Computed values

At the r2SCAN level, ZrCu2Ni2Ga (space group Imm2) (+0.5% biaxial strain in the (001) plane) (remark: without LO-TO splitting) shows a highest phonon wavenumber at q = 0 (without LO–TO splitting) of 364 cm⁻¹. According to PBEsol+U, Zr₆CO₂ (space group P3̄1m) has a DOS within ~0.2 eV of EF of 0.925 states/eV per atom. According to PBEsol, PtPdTi₆ (space group Pm3̄) ((110)-plane biaxial strain: +1.5%) has a lowest optical phonon frequency at Γ (imaginary shown as negative) of 121.3 cm⁻¹. According to r2SCAN, TaNiGa (space group P-62m) has a heat of formation of -0.36 eV per atom.